hybrid DFT (HSE06) predicts that Ge substituting for Bi in a sheet of SiBiTe3 (1 in 6) has a CBM depth below vacuum of 5.40 eV.
MACE-MPA-0 (machine-learned potential) predicts that neutral antisite gallium on the indium sublattice (site 2 of 2) in ordered In₀.₇₅Ga₀.₂₅N (R3̄m, No. 166) (32-atom simulation cell, with respect to the elemental phases) has an E_form of -0.33 eV.
hybrid DFT (HSE06) predicts that a (100)-oriented surface of ordered GeS₀.₅Te₀.₅ (P2₁/m, No. 11) (film thickness 17.3 Å) has an E_vac − E_VBM of 4.72 eV.
hybrid DFT (HSE06) predicts that a (101̄0)-oriented surface of Sr₂RuGa₃ (P6₃/mmc, No. 194) (film thickness 9.9 Å) (remark: doubtful: it includes the strain energy of another functional's geometry) has a surface energy σ of 0.69 J m⁻².
EAM (force field) predicts that a (001)-oriented surface of TaPd₃ (Pmmn, No. 59) (film thickness 4.8 Å) has a surface energy σ of 1.32 J m⁻².
DFT (PBEsol) predicts that antimony-site germanium (site 3 of 3) in a sheet of ScSb₃Se₄Te₂ (sublattice concentration 1/6) (remark: doubtful) has a vacuum work function of 5.74 eV.
rigid-ion Morse (force field) gives a (100)-oriented surface of SrCaTi₂O₆ (I4̄2m, No. 121) (film thickness 8.1 Å) a surface energy σ of 1.56 J m⁻².
DFT (r2SCAN) gives germanium-site arsenic in Sc₄Ru₇Ge₆ (Im3̄m, No. 229) (sublattice concentration 1/12) an average DOS within approximately ±0.4 eV of the Fermi level of 0.689 states/eV per atom.
hybrid DFT (HSE06) gives a neutral tellurium vacancy (site 2 of 3) in Mg₂Cd₃HgTe₆ (P4̄m2, No. 115) (24-atom supercell) a calculated widest gap in the density of states around E_F of 1.505 eV and a calculated HOMO-LUMO gap of 1.505 eV.
N12-SX predicts that a (010)-oriented surface of Cd₂Zn₃Se₂Te₃ (Cm, No. 8) (film thickness 6.4 Å) has a CBM depth below vacuum of 3.22 eV.
DFT (PBEsol) predicts that Ta₄AuC₂As (P6̄m2, No. 187) has a V/N of 14.2 Å³/atom.
r2SCAN+SOC gives the (100) surface of Li2TlAsS4 (I-42m) (16.5 Å film) (remark: doubtful: it includes the strain energy of another functional's geometry) a surface energy σ of 0.29 J m⁻².
hybrid DFT (HSE06) gives a (100)-oriented surface of ordered Sc₀.₂In₀.₈N (I4/m, No. 87) (film thickness 10.9 Å) a calculated band gap E_g of 0.58 eV.
DFT (PBEsol) gives Ga substituting for Zn (14-fold site) in HfRh4NiZn2 (P4/mmm) (1 in 8) an a of 4.279 angstrom, a cell parameter along the c axis of 6.019 angstrom, a doped-site bond distance d_avg, averaged over the 14 nearest neighbours of 2.817 angstrom and a lattice volume change on a per-atom basis of 0.082 %.
DFT (r2SCAN) predicts that Cu₂ZnAl₂ (Pmmn, No. 59) has an average DOS within approximately ±0.2 eV of the Fermi level of 0.221 states/eV per atom.
DFT (r2SCAN) gives a (100)-oriented surface of WMnNi₂ (I4/mmm, No. 139) (film thickness 7.1 Å) (remark: doubtful: it includes the strain energy of another functional's geometry) a surface energy σ of 2.47 J m⁻².
r2SCAN+rVV10 predicts that Hf substituting for Sc in ScNiZn4 (Pmma) (1 in 4) has an average DOS within approximately ±0.4 eV of the Fermi level of 0.438 states/eV per atom.
DFT (LDA) predicts that TiWAs₂ (Pmc2₁, No. 26) has a calculated band gap E_g of 0.00 eV.
DFT (LDA) gives high-pressure clinoenstatite (MgSiO₃) (C2/c, No. 15) a calculated widest gap in the density of states around E_F of 4.669 eV and a calculated HOMO-LUMO gap of 4.669 eV. Measurements on MgSiO3 (enstatite, Pbca) find a band gap of 8.8 eV (300 K, normal-incidence specular reflectance).
PET-MAD-S 1.6 (machine-learned potential) gives a neutral zinc vacancy (site 3 of 3) in Y₂AgZn₄Al₃ (P4̄m2, No. 115) (30-atom simulation cell, with respect to the elemental phases) an E_form of 0.68 eV.
r2SCAN+rVV10 predicts that a neutral Si-on-Ge antisite in Sn2GeSi9 (Pmm2) (48-atom cell) has a calculated HOMO-LUMO gap of 0.145 eV.
r2SCAN-L gives Y₂Pd₃AgAl₄ (C222, No. 21) an average DOS within approximately ±0.4 eV of the Fermi level of 0.599 states/eV per atom.
hybrid DFT (HSE06) gives the (11-20) surface of Ag4Cu3Al (R3m) (7.0 Å film) a calculated band gap E_g of 0.00 eV.
DFT (r2SCAN) predicts that silicon-site manganese (site 1 of 7) in 21R-SiC (R3m, No. 160) (with 3.57% manganese) has a total spin magnetic moment of the cell of 3 Bohr magnetons and a maximum spin magnetic moment on a single atom of 2.827 Bohr magnetons.